Calculated properties

tetragonal Zr₄In₂N (No. 141) by SevenNet-l3i5 (machine-learned potential) (remark: without LO-TO splitting) => maximum zone-center phonon frequency (no LO-TO splitting) 416 1/cm
rhombohedral Ir₃Cu₂ (No. 166) by DFT (PBEsol) (remark: without LO-TO splitting) => maximum zone-center phonon frequency (no LO-TO splitting) 255 1/cm
monoclinic Ba₂OHI (No. 12) by DFT (PBEsol) (remark: without LO-TO splitting) => maximum zone-center phonon frequency (no LO-TO splitting) 892 1/cm
tetragonal TiNi₂Al₅ (No. 139) by DFT (PBEsol) (remark: without LO-TO splitting) => maximum zone-center phonon frequency (no LO-TO splitting) 369 1/cm
tetragonal La₅RuTe₄ (No. 87) by PET-OMAD-S (machine-learned potential) (remark: without LO-TO splitting) => maximum zone-center phonon frequency (no LO-TO splitting) 144 1/cm
orthorhombic In₃GaP₃Sb (No. 38) by DFT (PBEsol) (remark: without LO-TO splitting) => maximum zone-center phonon frequency (no LO-TO splitting) 323 1/cm
RbAgI2 (I-4m2) by DFT (PBEsol) (remark: without LO-TO splitting) => maximum zone-center phonon frequency (no LO-TO splitting) 109 1/cm
tetragonal Y₂ScCu₃ (No. 123) by MACE-MPA-0 (machine-learned potential) (remark: without LO-TO splitting) => maximum zone-center phonon frequency (no LO-TO splitting) 169 1/cm
monoclinic ZrV₂Te₆ (No. 12) by rVV10 (remark: without LO-TO splitting) => maximum zone-center phonon frequency (no LO-TO splitting) 230 1/cm
hexagonal Pd₆SnTe₂ (No. 189) by SevenNet-l3i5 (machine-learned potential) (remark: without LO-TO splitting) => maximum zone-center phonon frequency (no LO-TO splitting) 188 1/cm
hexagonal BaPdP (No. 194) by MACE-MPA-0 (machine-learned potential) (remark: without LO-TO splitting) => maximum zone-center phonon frequency (no LO-TO splitting) 206 1/cm
tetragonal Fe₃GaAl₂ (No. 123) by PET-OMat-S (machine-learned potential) (remark: without LO-TO splitting) => maximum zone-center phonon frequency (no LO-TO splitting) 329 1/cm